First-principles data

1. Li2GeSe3 [Imm2], (001)-plane biaxial strain: +1%: PET-MAD-S 1.6+D3(BJ) (machine-learned potential) (remark: without LO-TO splitting) maximum zone-center phonon frequency (no LO-TO splitting) 375 cm^-1